Q: What does AM05 give for CdSbP [R3m]?
A: The density of states within about 0.4 eV of the Fermi level is 0.360 states/eV per atom.